First-principles data

crystal	space group	system	method	formation energy [eV]
CaLaBi6	P4/mmm, no. 123	neutral vacancy on the bismuth sublattice (V_Bi) (next to 8 Bi, 2 Ca and 2 La), 32-atom host supercell, chemical potentials taken from the elemental phases	SevenNet-0 (machine-learned potential)	0.20
W2Ru5Co	Amm2	neutral O interstitial, 32-atom cell, from the pure elements	DFT (r2SCAN)	0.04